Computed values

Task: estimate the DFT-PBEsol result for silver(I) carbonate [P21/m] (+2% uniaxial strain along [001], other dimensions held) (remark: doubtful: it relaxed to a cell whose proportions differ from the given one's by over 8%).
Answer: conduction-band effective mass 0.78 m₀

Q: What does DFT-PBEsol give for ordered Sn0.25Ge0.5Si0.25O2 [P-4]?
A: The conduction-band effective mass is 0.58 m₀.

Q: What does MN15-L give for K2CdSiS4 [I-42m]?
A: The conduction-band effective mass is 0.33 m₀.

Q: What does DFT (r2SCAN) give for Ca2HgO3 (calcium mercury oxide) [P-3m1]?
A: The conduction-band effective mass is 0.40 m₀.

Q: What does DFT-PBEsol give for ordered Ga0.4Al0.6N [Imm2] (+6.75% shear strain between [001] and [100])?
A: The conduction-band effective mass is 0.25 m₀.

Q: What does DFT (r2SCAN) give for intermetallic Ti2RuNiBi2 [I-42d] (on the lattice of Ti2RuNiSb2)?
A: The conduction-band effective mass is 0.87 m₀.

Q: What does GFN1-xTB (tight binding) give for B2PAs [R3m]?
A: The conduction-band effective mass is 0.40 m₀.

Q: What does DFT-PBEsol give for α-BFO (+6.75% shear strain between [1-100] and [0001]) (remark: doubtful)?
A: The conduction-band effective mass is 6.86 m₀.